Simulation summary

VYO₃ (Pm-3m)
functional: PET-OMat-S (machine-learned potential)
Voigt–Reuss–Hill shear modulus: 58.52 GPa
VRH-averaged elastic modulus E: 157.6 GPa
C11: 270.0 GPa
C12: 122.0 GPa
C44: 49.97 GPa